First-principles data

| Compound | Symmetry | System | Method | Work function [eV] |
|---|---|---|---|---|
| PtPb4 | Ccce | (001) surface, 6.7 Å film | optB88-vdW | 3.8 |
| TaWC | P3m1, No. 156 | (112̄0) facet, slab thickness = 6.1 Å | DFT (PBEsol) | 4.1 |